[r²SCAN] TaN (P-6m2), B at an interstitial site (B_i), most stable site, B takes a site of N and pushes that atom out, B next to 1 N, host N displaced off the lattice sites: B LVM energy (lowest of 3 modes, fixed host) = 78 meV, ħω_2 of B in the frozen host (ω1 ≤ ω2 ≤ ω3) = 79 meV, highest vibrational mode energy ħω of B (host atoms fixed) = 104 meV
[r²SCAN] TiSi2 (Fddd), interstitial B, most stable site, B next to 4 Si and 2 Ti: B LVM energy (lowest of 3 modes, fixed host) = 61 meV, ħω_2 of B in the frozen host (ω1 ≤ ω2 ≤ ω3) = 67 meV, highest vibrational mode energy ħω of B (host atoms fixed) = 81 meV
[r²SCAN] Al (Fm-3m), B migration by the interstitial mechanism, at the highest saddle for diffusion in three dimensions, B next to 6 Al: lower vibrational energy ħω of B perpendicular to the migration path (host atoms fixed) = 43 meV, ħω of B (stiffer of two modes perpendicular to the path, fixed host) = 105 meV
[r²SCAN] Ti (P6_3/mmc), interstitial B diffusion, highest saddle point for diffusion in the (001) plane, B coordinated by 6 Ti: lower vibrational energy ħω of B perpendicular to the migration path (host atoms fixed) = 63 meV, ħω of B (stiffer of two modes perpendicular to the path, fixed host) = 81 meV